DFT results

TASK gives N-on-O substitutional defect near the amorphous HfO2/amorphous InGaZn4O7 heterointerface (at a depth of 2.8 Å in amorphous HfO2 from interface 2, with 3 Hf and 1 Zn nearest neighbors) (remark: one site in one model; includes a wider rearrangement of the stack; not converged with the cell's size; the same calculation in HSE06 missed its lab check) a +5/+2 CTL referenced to the VBM of amorphous InGaZn4O7 of 0.90 eV, a +2/+1 CTL referenced to the VBM of amorphous InGaZn4O7 of 1.02 eV and a +1/-1 CTL referenced to the VBM of amorphous InGaZn4O7 of 1.12 eV. r2SCAN gives W on Zn's site with added H near the interface of amorphous Al2O3 on amorphous InGaZn4O7 (2.7 Å into the amorphous InGaZn4O7 from interface 1) (remark: one site in one model; one charge is only metastable; includes a wider rearrangement of the stack; an unsure charge correction; not checked against measurements) a +5/+4 CTL referenced to the VBM of amorphous InGaZn4O7 of 3.46 eV.